{"formula": "wurtzite zinc oxide", "case": "point defect Li_Zn, charge -1, atom: Zn with 4 O at 1.93 to 2.01 Å, 3.2 Å from the defect", "xc": "HSE06 ΔSCF on r2SCAN geometries", "remark": "such values missed their lab check, which had only other elements", "Zn 2p BE shift vs. pristine crystal [eV]": -0.53}
{"formula": "InGaZnO4 (IGZO)", "sg": "P2/m, No. 10", "case": "V_Ga–Sn_Ga center, Ga and Zn ordered in rows, charge -2, atom: Zn with 5 O at 1.97 to 2.08 Å, 3.1 Å from the defect", "xc": "PBEsol ΔSCF on r2SCAN geometries", "remark": "such values missed their lab check, which had only other elements", "Zn 2p BE shift vs. pristine crystal [eV]": -1.01}
{"formula": "amorphous InZnO_x (In/Zn = 1/5)", "case": "Zn atom (with a share of the trapped electrons; neighbours O at 1.95, 1.99 and 2.02 Å; nearest metal Zn at 2.44 Å; 3.89 Å from the defect) at an O vacancy holding one H (charge -1; as H on metal; the missing O was bonded to 4 Zn; nearest metals Zn at 1.8 Å, Zn at 1.9 Å, Zn at 2.1 Å, Zn at 2.7 Å and Zn at 3.1 Å)", "xc": "r2SCAN ΔSCF", "remark": "not checked against measurements; a learned potential made the glass; it may ionize in a larger cell; metals trap two of the electrons, and in HSE06 such forms are almost never as stable as charge +1; without the cell's charged background, about 0.2 eV higher per unit of positive charge", "Zn 2p binding energy relative to the average for zinc in the defect-free film [eV]": -0.07}
{"formula": "a-Al2O3/a-InGa3Zn2O8 stack", "case": "Zn atom (bonded to 5 O at 1.90 to 2.12 Å; 3.6 Å into the amorphous InGa3Zn2O8 from the interface) in a stack", "xc": "PBEsol ΔSCF on HSE06 geometries", "remark": "atoms' shifts narrowly missed their lab check; one small model of the interface", "ΔBE(Zn 2p) vs. the amorphous InGa3Zn2O8 interior mean [eV]": 0.06, "initial-state ΔBE(Zn 2p) vs. mean line in the a-InGa3Zn2O8 interior [eV]": 0.05, "screening contribution to the Zn 2p binding energy shift relative to the average in the amorphous InGa3Zn2O8 interior [eV]": 0.01}
{"formula": "amorphous multicomponent oxide with In, Ga and Zn cations in a mole ratio of 3:1:2", "case": "Zn atom (neighbours O at 1.85, 1.87 and 1.99 Å; nearest metal Zn at 3.10 Å; 1.89 Å from the defect) at an O vacancy (charge +2; the missing O was bonded to 3 In and 1 Zn; nearest metals Zn at 1.9 Å, In at 2.3 Å, In at 2.4 Å, In at 2.6 Å and In at 3.4 Å)", "xc": "r2SCAN ΔSCF", "remark": "not checked against measurements; a learned potential made the glass; includes a lasting rearrangement of the glass; without the cell's charged background, about 0.2 eV higher per unit of positive charge", "Zn 2p binding energy relative to the average for zinc in the defect-free film [eV]": 0.64}
{"formula": "amorphous multicomponent oxide with In, Ga and Zn cations in a mole ratio of 4:1:1", "case": "Zn atom (neighbours O at 1.92, 1.97, 2.03 and 2.44 Å; nearest metal Zn at 2.84 Å; 3.95 Å from the defect) at an O vacancy (charge +2; the missing O was bonded to 3 In and 1 Ga; nearest metals Ga at 1.6 Å, In at 2.1 Å, In at 2.5 Å, In at 2.8 Å and In at 3.3 Å)", "xc": "LAK ΔSCF on r2SCAN geometries", "remark": "not checked against measurements; a learned potential made the glass; without the cell's charged background, about 0.2 eV higher per unit of positive charge", "Zn 2p binding energy relative to the average for zinc in the defect-free film [eV]": 0.32}
{"formula": "amorphous InZnO_x (In/Zn = 1/3)", "case": "Zn atom (neighbours O at 1.91, 1.94, 2.05 and 2.07 Å; nearest metal Zn at 2.86 Å; 2.52 Å from the defect) at interstitial H (charge +1; as a hydroxyl; nearest metals Zn at 2.5 Å, Zn at 2.5 Å, Zn at 2.5 Å, Zn at 2.6 Å and Zn at 2.7 Å)", "xc": "HSE06 ΔSCF on r2SCAN geometries", "remark": "not checked against measurements; a learned potential made the glass; without the cell's charged background, about 0.2 eV higher per unit of positive charge", "Zn 2p binding energy relative to the average for zinc in the defect-free film [eV]": -0.15}
{"formula": "amorphous Ga-Zn oxide (Ga:Zn = 1:1)", "case": "Zn atom (neighbours O at 1.92, 1.95 and 1.96 Å; H at 1.63 Å; nearest metal Zn at 2.99 Å; 1.63 Å from the defect) at an O vacancy holding two H (charge +2; as one H on metal and a hydroxyl; the missing O was bonded to 2 Ga and 1 Zn; nearest metals Ga at 1.7 Å, Ga at 2.1 Å, Zn at 2.2 Å, Zn at 3.3 Å and Zn at 3.5 Å)", "xc": "LAK ΔSCF on r2SCAN geometries", "remark": "not checked against measurements; a learned potential made the glass; without the cell's charged background, about 0.2 eV higher per unit of positive charge", "Zn 2p binding energy relative to the average for zinc in the defect-free film [eV]": 0.50}